Calculated properties

Q: What does HLE17 give for Al5Rh2 [P63/mmc, no. 194]?
A: The N(E) within ~0.4 eV of E_F is 0.187 states/eV per atom.

Task: estimate the r2SCAN result for In2AlCu3Y3 [Amm2, no. 38].
Answer: V/N 20 Å^3/atom

Q: What does PBEsol give for the (10-10) surface of Hf2GaN [P63/mmc] (5.5 Å film)?
A: The electron work function is 4.2 eV.

Task: estimate the PBEsol result for the (100) surface plane of NbYN2 [Pnma, no. 62] (11.2 Å film).
Answer: N(E) within ~0.2 eV of E_F 0.385 states/eV per atom

Q: What does PBEsol give for Te substituting for Mo (site 1 of 2) in β′-MoO3 [P21/c] (1 in 8)?
A: The lattice constant a is 7.451 Å, the unit-cell parameter b is 7.437 Å, the length of lattice vector c is 10.45 Å, the average distance from the dopant site to its 6 nearest neighbors is 1.933 Å and the change in average atomic volume is -4.620 %.

Q: What does r2SCAN give for the (11-20) surface plane of InSbO3 [R3m, no. 160] (8.9 Å film)?
A: The computed electronic band gap is 3.2 eV.

Task: estimate the r2SCAN+D3(BJ) result for SbH4Br [P4/nmm, no. 129].
Answer: V/N 15 Å^3/atom

Q: What does LDA give for a 2D form of ReW2S6 [Cm, no. 8] (2 layers)?
A: The N(E) within ~0.2 eV of E_F is 0.539 states/eV per atom.

Q: What does SG4 give for a substitutional K impurity at the Cs site (K_Cs) in InCaCsBr6 [P312, no. 149] (1 in 6) (remark: doubtful: it includes the strain energy of another functional's geometry)?
A: The substitution energy is 0.4 eV.

Task: estimate the TM result for a neutral vacancy on the Hf sublattice (V_Hf) (next to 6 Te) in TaHf2Se3Te3 [P3m1, no. 156] (36-atom cell).
Answer: N(E) within ~0.4 eV of E_F 0.462 states/eV per atom

Task: estimate the HSE06 result for SnGe4Si [Cm].
Answer: computed electronic band gap 0.7 eV

Q: What does r2SCAN give for Sn3Ni3Au [Cm, no. 8]?
A: The minimum distance between any two atoms is 2.534 Å.